Computed values

Compound  Functional  Computed band gap Eg [eV]  measured
hexagonal Gd2O3  HSE06  5.60  Gd2O3 (bixbyite, Ia-3): band gap 5.3 eV